Calculated properties

Calculations on a C atom (in C9H17HfN2O3; bonded to H and 2 C; C-C 1.34 to 1.49 Å) of the adsorbed product of the step O-Hf(C5H5)(NMe2)2* + O3 → O-Hf(NMe2)2(C5H5O3)* (earlier: HfCp(NMe2)3 binds at O-H and loses NMe2 as HNMe2) on α-cristobalite SiO2 (101) with silanol number αOH = 4.9 nm⁻² (single silanols) (surface coverage 0.61 nm⁻²) with HSE06 ΔSCF on r2SCAN+rVV10 geometries (remark: not checked against measurements; the product may have lower forms) yield a C 1s core-level shift with respect to C bound to H, 2 C and Hf in gas-phase CpHf(NMe2)3 of -0.62 eV.